formula, symmetry, theory, remark, enthalpy of formation [eV atom⁻¹]
LaSn2BiO6, R-3, PBEsol, -, -1.7
delafossite AgScO2, -, HSE06, -, -2.4
Zr4N, Pm-3m, PET-OMat-S (machine-learned potential), -, -0.7
Ge3Bi6SbAs2, C2/m, PET-MAD-S 1.6 (machine-learned potential), -, 0.2
SnGeBi4Te8, C2/m, rev-vdW-DF2, -, -0.2
Ta2Mn3Co, R-3m, SCAN, doubtful: it includes the strain energy of another functional's geometry, -0.1
HgAl2Po4, I-4, PBEsol+D3(BJ), doubtful: it includes the strain energy of another functional's geometry, 0.0
Ti5Ta, Amm2, PET-OMat-S (machine-learned potential), -, 0.0
MgNi2Al, P4/mmm, HSE06, -, -0.5
WMoPd4, P4/mmm, PET-OMat-S (machine-learned potential), -, -0.1
Mg4Au3In, P4/mmm, LDA, doubtful: it includes the strain energy of another functional's geometry, -0.5
Zr3PdNi3As4, Pm, PBEsol, -, -0.9
Fr2KInCl6, Fm-3m, PBEsol, -, -1.7
C12H8AgN5Se3, C2, rVV10, -, 0.1
LiZn2ScO4, Ama2, PBEsol, -, -2.2
Ag4Au5Cu, P2/m, PET-OMat-S (machine-learned potential), -, -0.1